First-principles data

Compound; System; Method; Metastable transition level above valence band (-3/-4) [eV]; Metastable transition level below conduction band (-3/-4) [eV]
m-HfO2; Ca_Hf–Sr_Hf; HSE; 1.97; 3.71